Computed values

| Crystal | Symmetry | System | Method | Result |
|---|---|---|---|---|
| AsCd4P2Rb | R-3m, rhombohedral | under biaxial strain of +0.5% in the (0001) plane | BEEF-vdW | strain energy 0.213 meV/atom; avg. in-plane stress (+ = tension) 0.436 GPa |
| Sn2GeSi2C | Cm | - | r2SCAN | frequency of the highest optical mode at Γ in the computed cell 787.3 cm⁻¹; mixing enthalpy with respect to Imm2 Ge3Si2C and Imm2 Sn3Si2C 101.2 meV/atom |